DFT results

When the fourth intermediate in the aqueous cleavage of the Ge-N bond of GeF3-NH2 (a cluster model of the oxidised surface of a nitride of Ge) by H2O2 (keeping its O-O bond) (3 further explicit waters, etchant at 1 mol/L, associative path; at this point: adduct) is calculated with ωB97M-V/SMD//B3LYP-D4, the Wiberg bond order between the central Ge and the leaving N is 0.49, the IAO partial charge of the central Ge is 1.79 e and the intrinsic atomic orbital (IAO) charge of the departing nitrogen is -0.74 e.